Calculated properties

Fd-3m TiW(100) [bcc (100)] on I41/amd HfSiO4(110), fit 2 was studied in r2SCAN+rVV10 with HSE06 band edges (remark: this method failed a lab check: a barrier's change between two metals on one substrate), where its electron barrier equals 1.92 eV and its hole barrier equals 5.37 eV.

NiBr<sub>2</sub>(0001) [R-3m]/Cu<sub>2</sub>CdSiTe<sub>4</sub>(001) [I-42m] was studied in r2SCAN+rVV10, where its work of separation equals 0.233 J/m², its shortest distance across equals 3.31 Å and its interface dipole equals 0.216 eV.

Experiment gives the interface of C with HfO2 a valence band offset of 2.6 eV (C's edge is the higher, 120 C ALD film on H-terminated diamond) and a conduction band offset of 2.7 eV (in size, 120 C ALD film on H-terminated diamond). a C(100) [Fd-3m]/HfO<sub>2</sub>(010) [Pbca] stack, lattice match 2 was studied in r2SCAN+rVV10 with HSE06 band edges, where its valence offset (film less substrate) equals 3.61 eV and its conduction offset (film less substrate) equals 2.90 eV.

Within r2SCAN+rVV10, ZnS(100) [F-43m]/Ta<sub>3</sub>N<sub>5</sub>(110) [Cmcm] is found to have a work of separation of 1.03 J/m², a shortest distance across of 1.97 Å and an interface dipole of 0.590 eV.

Fm-3m Pd(100) on P-3m1 Ba3MgNb2O9(01-11) was studied in r2SCAN+rVV10, where its shortest distance across equals 2.14 Å and its interface dipole equals 0.680 eV.

the HoTl(100) [Pm-3m]/NaCl(100) [Fm-3m] interface was studied in r2SCAN+rVV10 with HSE06 band edges (remark: this method failed a lab check: a barrier's change between two metals on one substrate; 4f levels left out), where its electron barrier equals 0.979 eV and its hole barrier equals 5.71 eV.

the AuTa–amorphous HfO<sub>2</sub> interface was studied in r²SCAN (remark: a learned potential made the glass), where its work function of the parted electrode equals 4.33 eV and its unrelaxed work of separation equals 1.71 J/m².

Within r²SCAN, Ti<sub>3</sub>VC<sub>4</sub> [Pm-3m] is found to have a magnetic moment of 0.0 μB per atom.

Within r2SCAN+rVV10, TaSi<sub>2</sub>(10-10) [P6<sub>4</sub>22]/CaBr<sub>2</sub>(110) [Pnnm] (remark: this method failed a lab check: work of separation) is found to have a work of separation of 0.734 J/m².

Within r2SCAN+rVV10, V<sub>3</sub>B<sub>2</sub>(100) [P4/mbm]/CdSnP<sub>2</sub>(100) [I-42d] is found to have a shortest distance across of 1.98 Å and an interface dipole of -0.293 eV.

Pm-3m NdHg(110) on Fm-3m Au(100), fit 4 was studied in r2SCAN+rVV10, where its work of separation equals 2.63 J/m², its shortest distance across equals 2.80 Å and its contact potential equals -1.66 eV.

R-3m RbLaO2(10-14) on F-43m AlAs(110) was studied in r2SCAN+rVV10 with HSE06 band edges, where its valence offset (film less substrate) equals -1.10 eV and its conduction offset (film less substrate) equals 1.67 eV.

Within r²SCAN, the (0001) surface of Y4AlN3 [P63/mmc] is found to have a surface energy of 1.6 J/m².

Fm-3m K2Se(111) on P-3m1 La2O3(0001) was studied in r2SCAN+rVV10, where its work of separation equals 0.258 J/m², its shortest distance across equals 2.69 Å and its interface dipole equals -1.08 eV.

Pb(100) [Fm-3m]/AgAlSe<sub>2</sub>(101) [I-42d] was studied in r2SCAN+rVV10 (remark: this method failed a lab check: work of separation), where its work of separation equals 0.697 J/m².

P-3m1 HfSe2(0001) on C2/c LaNbO4(110) was studied in r2SCAN+rVV10 with HSE06 band edges, where its valence offset (film less substrate) equals 0.233 eV and its conduction offset (film less substrate) equals -4.03 eV.

an AlGaAs<sub>2</sub>(100) [P-4m2] [zincblende (110)]/TmN(100) [Fm-3m] stack was studied in r2SCAN+rVV10 with HSE06 band edges (remark: 4f levels left out), where its valence offset (film less substrate) equals 0.657 eV and its conduction offset (film less substrate) equals 1.47 eV.

Within r2SCAN+rVV10, I41/amd HfSiO4(100) on P-3m1 Pr2O3(0001) is found to have a work of separation of 1.95 J/m², a shortest distance across of 2.01 Å and an interface dipole of 1.40 eV.

Within r2SCAN with hybrid band edges, amorphous Al<sub>0.9</sub>Ho<sub>0.1</sub>O<sub>0.91</sub>N<sub>0.39</sub>/GaN (remark: a learned potential made the glass; this method failed a lab check: barrier for electrons; 4f levels left out) is found to have an electron barrier of 2.05 eV.

Within r2SCAN+rVV10 with HSE06 band edges, a SrO(100) [Fm-3m]/V<sub>2</sub>O<sub>5</sub>(001) [P2<sub>1</sub>/m] stack is found to have a valence offset (film less substrate) of 1.74 eV and a conduction offset (film less substrate) of 3.68 eV.

Pm-3m TiRu(110) on Fddd Sc2Te3(001) was studied in r2SCAN+rVV10, where its shortest distance across equals 2.68 Å and its interface dipole equals 0.298 eV.

the Ag(100) [Fm-3m]/HgCdTe<sub>2</sub>(001) [P-4m2] [zincblende (100)] interface was studied in r2SCAN+rVV10 with HSE06 band edges (remark: this method failed a lab check: a barrier's change between two metals on one substrate), where its electron barrier equals -0.139 eV and its hole barrier equals 0.571 eV.

Within r2SCAN+rVV10, La<sub>2</sub>TiO<sub>5</sub>(001) [Pnma]/SrH<sub>2</sub>(100) [Pnma] is found to have a work of separation of 1.12 J/m², a shortest distance across of 1.85 Å and an interface dipole of -1.14 eV.

Within r2SCAN+rVV10 with HSE06 band edges, the RuAl(100) [Pm-3m]/GaP(110) [F-43m] interface (remark: this method failed a lab check: a barrier's change between two metals on one substrate) is found to have an electron barrier of 1.75 eV and a hole barrier of 0.460 eV.

amorphous Si<sub>0.6</sub>Sn<sub>0.4</sub>O<sub>2</sub>/GaN was studied in r2SCAN with hybrid band edges (remark: a learned potential made the glass; this method failed a lab check: barrier for electrons), where its electron barrier equals 0.167 eV.

Pm-3m ZrRu(110) on Ia-3 La2O3(110) was studied in r2SCAN+rVV10 with HSE06 band edges (remark: this method failed a lab check: a barrier's change between two metals on one substrate), where its electron barrier equals 0.998 eV and its hole barrier equals 3.91 eV.

YSi(010) [Cmcm]/CaAgAs(10-10) [P-62m] was studied in r2SCAN+rVV10 (remark: this method failed a lab check: work of separation), where its work of separation equals 1.83 J/m².

Within r2SCAN+rVV10, Pnma NiGe(001) on Fm-3m ScS(100) is found to have a work of separation of 1.45 J/m², a shortest distance across of 2.64 Å and a contact potential of 1.81 eV.

Within r2SCAN+rVV10, HfZrO<sub>4</sub>(001) [P2<sub>1</sub>] [ferroelectric hafnia (100)]/CdCN<sub>2</sub>(01-12) [R-3m], lattice match 2 is found to have a work of separation of 0.934 J/m², a shortest distance across of 2.23 Å and an interface dipole of 0.739 eV.

Within r2SCAN+rVV10 with HSE06 band edges, a PbSb<sub>2</sub>O<sub>6</sub>(10-12) [P-31m]/Si(100) [Fd-3m] stack is found to have a valence offset (film less substrate) of -2.17 eV and a conduction offset (film less substrate) of -0.0741 eV.

Sc<sub>9</sub>Al<sub>3</sub>O<sub>2</sub> [P-3m1] was studied in r²SCAN, where its volume equals 18 Å³ per atom.

Within r²SCAN, Rb<sub>2</sub>Se<sub>2</sub>O<sub>7</sub> [C2/c] is found to have a smallest cell that fits GaN(0001) within 2% of 246 Å² and a strain at the best simple match to GaN(0001) of 18.5 %.